DFT-PBEsol run on RbMgAuTe2 (space group Cmme, no. 67) finished: heat of formation = -0.69 eV/atom
MACE-MPA-0 (machine-learned potential) run on HgFeRh4Al2 (space group P4/mmm, no. 123) finished: minimum optical phonon frequency ω_min at the Γ point (imaginary modes negative) = 97.29 cm^-1
r²SCAN+rVV10 run on BaPbRhGe2 (space group I4mm, no. 107) finished: DOS within ~0.2 eV of EF = 0.351 states/eV per atom
DFT (r2SCAN) run on In5AlSb6 (space group C222) finished: ρ = 5.394 g cm⁻³, nearest-neighbor distance averaged over all atoms = 2.775 Å, lattice parameter a = 6.490 Å, lattice parameter b = 19.46 Å, length of lattice vector c = 6.491 Å, ⟨d⟩ from the Al site to its 4 NNs = 2.697 Å
MACE-MPA-0 (machine-learned potential) run on PbGe4Se3Te2 (space group I4mm, no. 107) finished: heat of formation = -0.21 eV/atom
DFT-PBEsol run on Sc8AsPBi6 (space group Immm), +1% biaxial strain in the (100) plane finished: DOS within ~0.4 eV of EF = 0.303 states/eV per atom, energy relative to the unstrained structure = 1.846 meV/atom, half-trace of the in-plane stress tensor (compression negative) = 1.161 GPa
SCAN run on Au2AgSn4 (space group R-3m) finished: theoretical E_gap = 0.00 eV
MS0 run on GeBiS (space group C2/m, no. 12) finished: theoretical E_gap = 0.00 eV
DFT (r2SCAN) run on TiWMn (space group I4mm, no. 107), -1% biaxial strain in the (110) plane finished: lattice parameter a = 2.997 Å, length of lattice vector c = 9.315 Å, ρ = 11.38 g cm⁻³, nearest-neighbor distance averaged over all atoms = 2.549 Å, distance from titanium to the closest atom in its first coordination shell = 2.580 Å, longest Ti–neighbour distance in the first coordination sphere = 3.158 Å
r²SCAN+D3(BJ) run on C24H20O4 (space group P21/c, no. 14), at 4 GPa finished: longest O–neighbour distance in the first coordination sphere = 1.433 Å, volume change = -16.05 %
MACE-MPA-0 (machine-learned potential) run on Mn14CrCo (space group P4/mmm, no. 123) finished: heat of formation = 0.00 eV/atom
HSE06@PBE run on ordered Sb2S0.5Se0.5Te2, two-dimensional crystal, -1% uniaxial strain along a shortest lattice vector finished: theoretical E_gap = 1.17 eV
HSE06+D3 run on CTe2 (space group P42/mnm, no. 136) finished: theoretical smallest valence-to-conduction band gap at the same k-point = 2.342 eV
DFT-PBEsol run on LiNa2F4 (space group Fd-3m, no. 227) finished: theoretical E_gap = 0.00 eV
hybrid DFT (HSE06) run on VW (space group Cmmm, no. 65) finished: theoretical E_gap = 0.00 eV
r²SCAN+D3(BJ) run on SiF4 (space group C2/c, no. 15) finished: theoretical E_gap = 8.82 eV